Computed values

At the PBEsol level, neutral silicon on the carbon site (Si_C) (site 3 of 3) in Si2CGe (Cm) (supercell size: 24 atoms, reference: pure elements) shows a formation energy of 0.42 eV.

According to r²SCAN, a (11-20) slab of MoTaCN (P3m1) (film thickness 7.3 Å) has a calculated band gap of 0.00 eV.

According to rev-vdW-DF2, a sheet of TaWS4 (Pm) (1 layer) has a formation energy of -0.99 eV/atom.

At the PBE level, neutral chlorine on the bromine site (Cl_Br) in Rb2Cs2Cl3Br (Pmm2) (biaxial ε∥ = +0.8% on (100) ≡ {110}_tet, 32 atoms/cell) shows a mean outward shift of the defect site's first shell of neighbours of -0.043 Å and a largest shift of a host atom of 0.065 Å.

At the PET-OMat-S+D3(BJ) (machine-learned potential) level, a (11-20) slab of AlGa2Sb3 (P3m1) (film thickness 8.8 Å) shows a surface energy of 0.70 J/m2.

According to MACE-MPA-0 (machine-learned potential), InScYN3 (Imm2) (remark: without LO-TO splitting) has a highest zone-center phonon of 508 cm-1.

At the LDA+SOC level, AlAuLi2As2 (R3m) shows a density of states within about 0.4 eV of the Fermi level of 0.136 states/eV per atom.

According to PET-OMAD-S (machine-learned potential), Hf2N2S (P63/mmc) (remark: without LO-TO splitting) has a highest zone-center phonon of 618 cm-1.

At the PBE level, a (110) slab of Sc4YN5 (I4/m) (film thickness 10.2 Å) shows a calculated band gap of 0.52 eV.

According to r²SCAN, Nb3ZrB8 (P6/mmm) has a lattice constant a of 6.235 Å, a lattice constant c of 3.377 Å, a density of 6.665 g/cm³, a mean distance to the nearest neighbour of 2.013 Å and a mean distance from Nb to its 12 nearest neighbours of 2.465 Å.

According to PET-OMat-S (machine-learned potential), Hf2TaNbWC5 (Cm) has a shear modulus (Hill average) of 175.2 GPa, a Young's modulus (Hill average) of 435.0 GPa, a highest zone-centre vibration of the computed cell of 674.6 cm⁻¹, an energy of mixing from Hf2TaNb2C5 and Hf2TaW2C5 in the C2/m structure of -6.726 meV/atom, a Poisson's ratio (Hill average) of 0.241 and a longitudinal speed of sound in a polycrystal of 6.395 km/s.

According to SevenNet-l3i5 (machine-learned potential), the (001) surface of Li2TiF6 (P42/mnm) (13.6 Å film) has a surface energy of 0.24 J/m2.